Simulation summary

formula & space group & case & theory & mean dopant-site bond length (CN = 2) [angstrom] & ΔV$_{atom}$/V$_{atom}$ [%] \\
\hline
KTaO3 & Pm-3m & Cl substituting for O, 1 in 24 & r²SCAN & 2.398 & 5.745 \\